Computed values

Within r2SCAN, the (101) surface of Pt2CuZn (I4/mmm) (ending in Zn over Pt and, on the other side, ending in Pt over Cu) is found to have a mean surface energy of 2.04 J/m² and a mean tensile surface stress averaged over directions of 1.8 N/m. a C15 LuRh2(111) slab (Fd-3m) (terminated by a half-occupied layer of Lu, with Rh beneath and, on the other side, terminated by a half-occupied layer of Lu, with 3 Rh beneath) was studied in r2SCAN, where its mean surface energy equals 2.05 J/m² and its mean tensile surface stress averaged over directions equals 2.0 N/m. Within r2SCAN, an AgCuCdSiS4(103) slab (I-4) (S-terminated, with Si beneath and, on the other side, Ag-terminated, with S beneath) is found to have a mean surface energy of 0.49 J/m² and a mean tensile surface stress averaged over directions of 0.4 N/m. a Ba4LaO5(101) slab (I4) (terminated by a half-occupied layer of O, with Ba, O, Ba and O beneath and, on the other side, terminated by a half-occupied layer of O, with Ba and O beneath) was studied in r2SCAN, where its mean surface energy equals 0.53 J/m² and its mean tensile surface stress averaged over directions equals 0.2 N/m. Within r2SCAN+rVV10, the (10-11) surface of K4CdCl6 (R-3c) (ending in Cl over half a plane of K and K) is found to have a mean surface energy of 0.38 J/m², a filled surface states above valence top of 0.12 eV and a mean tensile surface stress averaged over directions of -0.1 N/m. Within r2SCAN+rVV10, a CdGa4Sb4Se(01-120) slab (R3m) (CdGa4Sb4-terminated, with Se beneath and, on the other side, Se-terminated, with CdGa4Sb4 beneath) is found to have a mean surface energy of 0.65 J/m² and a mean tensile surface stress averaged over directions of 0.4 N/m. a G-phase V6Ni16Si7(100) slab (terminated by 4 Si, with V beneath and, on the other side, V-terminated, with 4 Ni beneath) was studied in r2SCAN, where its mean surface energy equals 2.52 J/m² and its mean tensile surface stress averaged over directions equals 1.3 N/m. Within r2SCAN, the (101) surface of ScMn4Al8 (I4/mmm) (ending in Al over Al and Mn2Al2 and, on the other side, ending in ScMn2Al2 over Al) is found to have a mean surface energy of 1.68 J/m² and a mean tensile surface stress averaged over directions of -0.1 N/m.